O vacancy in a-InGaZnO4, number of atoms: 168, sample index: 1
functional: HSE06 + transition-state theory with r²SCAN prefactors
remark: a learned potential made the glass; not checked against measurements; the highest saddle's energy is only estimated
Ea(D) of the defect (q = +2, 100–400 °C): 1.60 eV
log10 of the diffusion pre-exponential factor D0 in cm²/s, charge state +2, 100 to 400 °C: -1.2